Calculated properties

Q: What does r2SCAN+rVV10 give for BaPdCl4 (space group Pbcn, no. 60)?
A: The elastic constant (C11) is 44.1 GPa, the elastic constant (C12) is 18.0 GPa, the elastic constant (C13) is 24.1 GPa, the elastic constant (C22) is 60.6 GPa, the elastic constant (C23) is 20.0 GPa and the elastic constant (C33) is 37.4 GPa.

Q: What does r²SCAN give for ScTi2N (space group Cmmm, no. 65)?
A: The elastic constant (C44) is 45.3 GPa, the elastic constant (C55) is 72.1 GPa and the elastic constant (C66) is 85.1 GPa.

Task: estimate the r²SCAN result for Ca3Cu2Ga7 (space group R-3m).
Answer: elastic constant (C11) 122 GPa, elastic constant (C12) 38.2 GPa, elastic constant (C13) 39.5 GPa, elastic constant (C33) 140 GPa, elastic constant (C44) 45.9 GPa and elastic constant (C14) -4.6 GPa

Q: What does r²SCAN give for WNiPt2 (space group I4/mmm, no. 139)?
A: The elastic constant (C11) is 394 GPa, the elastic constant (C12) is 261 GPa, the elastic constant (C13) is 241 GPa, the elastic constant (C33) is 432 GPa, the elastic constant (C44) is 161 GPa and the elastic constant (C66) is 188 GPa.

Task: estimate the r²SCAN result for YScIn6 (space group P4/mmm, no. 123).
Answer: elastic constant (C11) 98.5 GPa, elastic constant (C12) 43.9 GPa, elastic constant (C13) 43.3 GPa, elastic constant (C33) 99.6 GPa, elastic constant (C44) 25.1 GPa and elastic constant (C66) 24.7 GPa

Q: What does r²SCAN give for MgAg3Sn (space group Cmcm)?
A: The elastic constant (C44) is 29.4 GPa, the elastic constant (C55) is 30.8 GPa and the elastic constant (C66) is 28.6 GPa.

Task: estimate the r²SCAN result for CoPt6Al (space group P4/mmm, no. 123).
Answer: elastic constant (C11) 334 GPa, elastic constant (C12) 203 GPa, elastic constant (C13) 201 GPa, elastic constant (C33) 336 GPa, elastic constant (C44) 110 GPa and elastic constant (C66) 110 GPa

Task: estimate the r²SCAN result for Ta2NbGe6 (space group C222, no. 21).
Answer: elastic constant (C44) 113 GPa, elastic constant (C55) 112 GPa and elastic constant (C66) 110 GPa